According to r²SCAN, tetragonal Ba₅Pt₂Ga₂O₅ [I4/mmm, no. 139] has a net magnetic moment μ of 0.00 μB/atom.

According to r²SCAN, monoclinic Rb₃Sc₈S₁₂ [P2/m, no. 10] has a net magnetic moment μ of 0.00 μB/atom.

At the DFT-LDA level, tetragonal CeNiGe₃ [I4mm, no. 107] shows a net magnetic moment μ of 0.12 μB/atom.

At the r²SCAN level, cubic Ti₁₃Nb₃N₁₆ [Pm3̄m, no. 221] shows a net magnetic moment μ of 0.00 μB/atom.

According to r2SCAN+rVV10, tetragonal Cs₂Zn₂₅Te₂₆ [P4̄m2, no. 115] has a net magnetic moment μ of 0.00 μB/atom.

According to r²SCAN, K2Sc12Ge3PS11 [P1] has a net magnetic moment μ of 0.00 μB/atom.

According to r2SCAN+rVV10, Pb2ZrTiO8 [P2/c] has a net magnetic moment μ of 0.00 μB/atom.

According to r²SCAN, triclinic Lu₂Se₃ (lutetium(III) selenide) [P1̄, no. 2] has a net magnetic moment μ of 0.00 μB/atom.

According to r²SCAN, Al35N36H3 [P3m1] has a net magnetic moment μ of 0.00 μB/atom.

At the r²SCAN level, cubic RhPdSi [F4̄3m, no. 216] shows a net magnetic moment μ of 0.00 μB/atom.

According to r2SCANh, monoclinic Ti₅OsSi₁₂O₃₆ [C2, no. 5] (remark: the magnetic order is undecided) has a net magnetic moment μ of 0.04 μB/atom.

At the HSE level, triclinic La₇Ti₈Sb₈O₄₅(TeO₃) [P1, no. 1] (remark: the magnetic order is undecided) shows a net magnetic moment μ of 0.01 μB/atom.

At the r2SCANh level, BiCu24As7SeS31 [Cm] shows a net magnetic moment μ of 0.00 μB/atom.

According to HSE, monoclinic La₅Al₃Ti₃O₁₈ [C2/m, no. 12] has a net magnetic moment μ of 0.00 μB/atom.

At the r²SCAN level, cubic strontium fluoride shows a net magnetic moment μ of 0.00 μB/atom.

At the r²SCAN level, trigonal Ti₃Te₂O₁₂ [P3̄1c, no. 163] shows a net magnetic moment μ of 0.00 μB/atom.

According to r²SCAN, triclinic ordered LiSr₀.₇₅Ca₀.₂₅Ga₀.₇₅Al₀.₂₅N₂ [P1̄, no. 2] has a net magnetic moment μ of 0.00 μB/atom.

At the r2SCAN+rVV10 level, Pb2La2O7 [Fd-3m] shows a net magnetic moment μ of 0.00 μB/atom.

At the r2SCANh level, monoclinic K₈Ba₃HgIr₄O₁₆ [C2, no. 5] (remark: the magnetic order is undecided) shows a net magnetic moment μ of 0.00 μB/atom.

According to r2SCAN+rVV10, rhombohedral AgCdSb₂Se₃S₂ [R3m, no. 160] has a net magnetic moment μ of 0.00 μB/atom.

At the GGA-PBEsol level, ZrSb2 [I4/mcm] shows a net magnetic moment μ of 0.00 μB/atom.

According to r²SCAN, rhombohedral Ta₂Re₄Fe₆Os [R3̄m, no. 166] has a net magnetic moment μ of 0.00 μB/atom.

According to r2SCAN+U, rhombohedral Fe₇O₉F₃ [R3, no. 146] has a net magnetic moment μ of 0.26 μB/atom.

At the r²SCAN level, trigonal NaW₃C₂N₂ [P3̄m1, no. 164] (remark: the magnetic order is undecided) shows a net magnetic moment μ of 0.00 μB/atom.